First-principles data

## C4H6O4Zn [P21/c]
r2SCAN+rVV10 results
bulk over shear modulus: 1.89
longitudinal sound speed: 3.05 km/s
transverse sound speed: 1.70 km/s
mean sound speed: 1.89 km/s
Debye temperature: 262 K
minimum lattice thermal conductivity: 0.78 W/(m K)

## ZnCoGe [P4/nmm, #129]
r2SCAN results
remark: metallic, and in good metals electrons carry most of the heat
bulk over shear modulus: 2.20
longitudinal sound speed: 5.19 km/s
transverse sound speed: 2.76 km/s
mean sound speed: 3.09 km/s
Debye temperature: 384 K
minimum lattice thermal conductivity: 1.0 W/(m K)

## Al$_2$PtTi$_6$ [P-62m, #189]
r2SCAN results
remark: metallic, and in good metals electrons carry most of the heat
bulk over shear modulus: 1.96
longitudinal sound speed: 6.15 km/s
transverse sound speed: 3.39 km/s
mean sound speed: 3.77 km/s
Debye temperature: 439 K
minimum lattice thermal conductivity: 1.1 W/(m K)

## LuCrO3 [Pnma]
r2SCAN+U results
bulk over shear modulus: 1.97
longitudinal sound speed: 6.46 km/s
transverse sound speed: 3.55 km/s
mean sound speed: 3.96 km/s
Debye temperature: 536 K
minimum lattice thermal conductivity: 1.6 W/(m K)

## WVNb$_{14}$ [P4/mmm, #123]
r2SCAN results
remark: metallic, and in good metals electrons carry most of the heat
bulk over shear modulus: 4.74
longitudinal sound speed: 5.02 km/s
transverse sound speed: 2.04 km/s
mean sound speed: 2.30 km/s
Debye temperature: 263 K
minimum lattice thermal conductivity: 0.75 W/(m K)

## RhCuRb$_2$Cl$_6$ [Fm-3m, #225]
r2SCAN results
bulk over shear modulus: 2.78
longitudinal sound speed: 4.08 km/s
transverse sound speed: 2.01 km/s
mean sound speed: 2.26 km/s
Debye temperature: 236 K
minimum lattice thermal conductivity: 0.55 W/(m K)

## GaRu$_5$V$_4$ [P4/mmm, #123]
r2SCAN results
remark: metallic, and in good metals electrons carry most of the heat
bulk over shear modulus: 2.33
longitudinal sound speed: 6.40 km/s
transverse sound speed: 3.34 km/s
mean sound speed: 3.74 km/s
Debye temperature: 469 K
minimum lattice thermal conductivity: 1.3 W/(m K)

## InZnCuRh [F-43m, #216]
r2SCAN results
remark: metallic, and in good metals electrons carry most of the heat
bulk over shear modulus: 6.16
longitudinal sound speed: 4.29 km/s
transverse sound speed: 1.57 km/s
mean sound speed: 1.78 km/s
Debye temperature: 216 K
minimum lattice thermal conductivity: 0.69 W/(m K)